Computed values

According to hybrid DFT (HSE06), a (110)-oriented K₂Li₂SnTe₄ surface (space group Fmm2, orthorhombic) (8.6 Å film) has a calculated E_gap of 2.2 eV.
At the r²SCAN+SOC level, a (010)-oriented AuInLa₃Mg₂Pt₂ surface (space group Amm2, orthorhombic) (19.7 Å film) shows a calculated E_gap of 0.0 eV.